[r2SCAN] WMoNiB2 (space group Imm2), (001) face, outermost layer NiB2, subsurface W: WF = 5.18 eV